According to PET-OMAD-S (machine-learned potential), MgCd2Zn3S3Se3 (P31m) has a G_VRH of 21.97 GPa, a Young's modulus (Voigt–Reuss–Hill average) of 58.65 GPa, an ω_max(Γ) of the simulation cell of 353.3 1/cm and a ΔH_mix relative to MgZnSSe (P3m1) and CdZnSSe (P3m1) of -1.424 meV/atom.
At the r2SCAN+D3(BJ)-ATM level, In2O3 (010) (Pbcn) (film thickness 11.0 Å) shows an electron affinity of 5.83 eV. In the lab, In2O3 (Ia-3) shows an electron affinity of 4.5 eV.
At the PBE level, a 2D sheet of TiPt2TeSSe4 shows an electron affinity of 4.61 eV.
At the r2SCAN+D3(BJ) level, zirconium at the hafnium position in HfSnS4 (P3m1) (substitution level 1/4) shows a substitution energy of 0.09 eV.
At the MACE-MPA-0+D3(BJ) (machine-learned potential) level, Bi4Se3SCl4 (Pm) shows a G_VRH of 10.40 GPa, a Young's modulus (Voigt–Reuss–Hill average) of 27.57 GPa, an ω_max(Γ) of the simulation cell of 264.6 1/cm, a Poisson's ratio from the Hill-averaged bulk and shear moduli of 0.326, a longitudinal wave velocity of the polycrystalline aggregate of 2.532 km/s and a S-wave velocity of the polycrystalline material of 1.288 km/s.
According to PBE, RuRhCoAl3 (Amm2) has a density of states N(E) averaged over approximately EF ± 0.2 eV of 0.278 states/eV per atom.
At the LDA level, Ca3SiN (Pm-3m) shows a volume of 20.6 A^3/atom.
According to MACE-MPA-0 (machine-learned potential), SnSi4C5 (I-4m2) has a volume of 11.6 A^3/atom.
At the PET-OMat-S (machine-learned potential) level, HfZr3N4 (Pm-3m) shows a B0 of 244 GPa.
According to PBE, a 2D sheet of TaS2 (R-3m) (3 ML) has a density of states N(E) averaged over approximately EF ± 0.2 eV of 0.480 states/eV per atom.
According to PBE+D3, mercury at the indium position in In3AlGa2P6 (P31m) (substitution level 1/9) has a calculated widest band gap in the vicinity of the Fermi level of 0.878 eV and a calculated E_LUMO − E_HOMO of 0.000 eV.
At the PBEsol level, MgInAlO4 (R3m) shows a B0 of 167 GPa.
According to PBE0@PBE, a 2D sheet of ZrPtS2Se2 (Pm) (number of layers: 1) has a calculated E_gap of 2.06 eV.
At the PBE level, simple cubic Ge shows a density of states N(E) averaged over approximately EF ± 0.4 eV of 0.503 states/eV per atom.
According to r2SCAN, In6P4SbAs (Cm) has a volumetric mass density of 5.061 g/cm3, an avg. NN distance rNN of 2.585 Å, a lattice constant a of 7.402 Å, a length of lattice vector b of 12.83 Å, a lattice constant c of 7.401 Å and a lattice parameter β (conventional cell) of 109.5 degrees.
According to SevenNet-l3i5 (machine-learned potential), TiCr3Fe4S8 (P-3m1) (remark: not the ground state; doubtful: it relaxed to a cell whose proportions differ from the given one's by over 8%) has a B0 of 136 GPa.
At the PET-OMat-S (machine-learned potential) level, Zn4Hg5S3Te6 (P1) shows a volume of 30.2 A^3/atom.
At the PBE0@PBE level, AlTaO4 (001) (C2/m) (film thickness 6.2 Å) shows a calculated minimum direct band gap of 7.016 eV.
At the PET-OMat-S+D3(BJ) (machine-learned potential) level, a 2D sheet of Bi2Sb2SeTe5 (P2/m) (number of layers: 1) shows an energy of cleavage of 0.40 J m-2.
According to r2SCAN+rVV10, 1T-Sc2CCl2 (P-3m1) has a volume of 18.0 A^3/atom.
At the PBE level, GaAlN2 (11-20) (P3m1) (film thickness 9.5 Å) shows an avg. NN distance rNN of 1.875 Å, a slab thickness between the outermost nuclei of 8.056 Å and a minimum interatomic distance of 1.802 Å.
At the PBE level, a 2D sheet of CdO shows a vacuum work function of 4.26 eV.
According to PBE, a neutral zinc-site vacancy in ZnCo2S4 (Fd-3m) (28-atom simulation cell, with respect to the elemental phases) has an E_form of 2.07 eV.
According to PBE, NiPt3Pd2Au2 (Fmm2) (remark: doubtful: the average over energy may be far from the value at the Fermi level itself, and can even change the other way) has a density of states N(E) averaged over approximately EF ± 0.4 eV of 1.231 states/eV per atom and a degree of spin polarisation around EF of -30.15 %.